At the r²SCAN+SOC level, Ni2W2Si3Ge (P4mm) (+3% shear strain between [100] and [001]) shows a density of states within about 0.2 eV of the Fermi level of 0.681 states/eV per atom.